Calculated properties

Crystal, Space group, Functional, Volume [Å³/atom]
ScYB4N6, "Cm, no. 8", PBEsol, 8.1
CoNi3Si8 (cobalt nickel silicide), "Pmmm, no. 47", MACE-MPA-0 (machine-learned potential), 13.3